Calculated properties

We ran rev-vdW-DF2 on the band of the torsion of OH bonded to Hf (one mode per cell) at the reacting site after the step O-HfCl(OH)2* + H2O → O-Hf(OH)3* + HCl (earlier: HfCl4 binds at O-H and loses Cl as HCl, then H2O replaces the grafted group's Cl with OH, releasing HCl (twice)) on hydroxylated (101) face of α-cristobalite SiO2 with 4.9 OH nm⁻² present as single silanols (cell area 1.6 nm²) (remark: such values missed their lab check in r2SCAN+rVV10; the product may have lower forms; less sure, as it couples to atoms that were held) and found that its harmonic frequency is 439 cm^-1.
When the band of the C-C stretch of CH bonded to two C (mixed with the bend of CH bonded to two C; the highest in wavenumber of 4 such; 2 modes per cell) at the reacting site after the step Si-H* + SiPh(OMe)3 → Si-SiPh(OMe)2* + MeOH on H-saturated Si(100)-2×1 (two H per dimer, one on each Si) (cell area 1.2 nm²) is calculated with rev-vdW-DF2 (remark: the product may have lower forms), the intensity-weighted band centre (harmonic) is 1581 cm^-1.